Calculated properties

r2SCAN run on C₂N₂Nb₃Zr (P3m1), on the lattice of TaNb3C2N2 finished: resistivity from phonons at 300 K (in the basal plane) = 49.97 μΩ cm, resistivity from phonons at 300 K (along c) = 608.4 μΩ cm, electron-phonon coupling constant λ = 0.890, electrons' mean free path at 300 K = 2.126 nm
r2SCAN run on B₂Pt₆Sr (P6/mmm) finished: resistivity from phonons at 300 K (in the basal plane) = 9.258 μΩ cm, resistivity from phonons at 300 K (along c) = 7.110 μΩ cm, electron-phonon coupling constant λ = 0.193, electrons' mean free path at 300 K = 19.72 nm
r2SCAN run on SrIrAl4Si2 (P4/mmm) finished: resistivity from phonons at 300 K (in the basal plane) = 25.88 μΩ cm, resistivity from phonons at 300 K (along c) = 37.21 μΩ cm, electron-phonon coupling constant λ = 0.301, electrons' mean free path at 300 K = 11.22 nm
PBEsol run on Mg5Zn (P-62m) finished: resistivity from phonons at 300 K (in the basal plane) = 8.674 μΩ cm, resistivity from phonons at 300 K (along c) = 6.021 μΩ cm, electron-phonon coupling constant λ = 0.339, electrons' mean free path at 300 K = 15.04 nm
r2SCAN run on As₂C₂Ti₃W (P3m1) (remark: doubtful) finished: resistivity from phonons at 300 K (in the basal plane) = 40.23 μΩ cm, resistivity from phonons at 300 K (along c) = 39.51 μΩ cm, electron-phonon coupling constant λ = 0.169, electrons' mean free path at 300 K = 10.93 nm
r2SCAN run on Ag₂InNi₃ (R3̄m) (remark: doubtful) finished: resistivity from phonons at 300 K (in the basal plane) = 22.34 μΩ cm
r2SCAN run on CuGa₄Ni₂ (I4/mmm) finished: resistivity from phonons at 300 K (in the basal plane) = 12.05 μΩ cm, resistivity from phonons at 300 K (along c) = 13.53 μΩ cm, electron-phonon coupling constant λ = 0.476, electrons' mean free path at 300 K = 7.914 nm
r2SCAN run on Al₆AuCa (P4/mmm) finished: resistivity from phonons at 300 K (in the basal plane) = 9.668 μΩ cm, resistivity from phonons at 300 K (along c) = 16.87 μΩ cm, electron-phonon coupling constant λ = 0.187, electrons' mean free path at 300 K = 24.89 nm
r2SCAN run on Cu₂IrMg (P4/mmm) finished: resistivity from phonons at 300 K (in the basal plane) = 8.266 μΩ cm, resistivity from phonons at 300 K (along c) = 9.693 μΩ cm, electron-phonon coupling constant λ = 0.291, electrons' mean free path at 300 K = 10.77 nm
r2SCAN run on TiZr2Si2 (P4/mbm) finished: resistivity from phonons at 300 K (in the basal plane) = 49.64 μΩ cm, resistivity from phonons at 300 K (along c) = 45.07 μΩ cm, electron-phonon coupling constant λ = 0.376, electrons' mean free path at 300 K = 3.608 nm
r2SCAN run on InLi₂Pt (P4/mmm) finished: resistivity from phonons at 300 K (in the basal plane) = 11.66 μΩ cm, resistivity from phonons at 300 K (along c) = 19.93 μΩ cm, electron-phonon coupling constant λ = 0.566, electrons' mean free path at 300 K = 8.053 nm
PBEsol run on SrIn2H2 (P-3m1) (remark: doubtful) finished: resistivity from phonons at 300 K (in the basal plane) = 50.51 μΩ cm, resistivity from phonons at 300 K (along c) = 53.37 μΩ cm, electron-phonon coupling constant λ = 0.118, electrons' mean free path at 300 K = 27.53 nm
r2SCAN run on Hf2InN (P63/mmc) finished: resistivity from phonons at 300 K (in the basal plane) = 22.18 μΩ cm, resistivity from phonons at 300 K (along c) = 28.27 μΩ cm, electron-phonon coupling constant λ = 0.369, electrons' mean free path at 300 K = 7.602 nm
PBEsol run on As₂NbSi₂Zr (P4mm), on the lattice of TiNbSi2As2 finished: resistivity from phonons at 300 K (in the basal plane) = 13.78 μΩ cm, resistivity from phonons at 300 K (along c) = 51.00 μΩ cm, electron-phonon coupling constant λ = 0.268, electrons' mean free path at 300 K = 11.88 nm
r2SCAN run on InPtRh₂ (I4/mmm) finished: resistivity from phonons at 300 K (in the basal plane) = 55.33 μΩ cm, resistivity from phonons at 300 K (along c) = 66.91 μΩ cm, electron-phonon coupling constant λ = 0.885, electrons' mean free path at 300 K = 2.412 nm
r2SCAN run on AlPdRhZr (I4̄m2) (remark: doubtful) finished: resistivity from phonons at 300 K (in the basal plane) = 66.82 μΩ cm, resistivity from phonons at 300 K (along c) = 42.89 μΩ cm, electron-phonon coupling constant λ = 0.219, electrons' mean free path at 300 K = 10.18 nm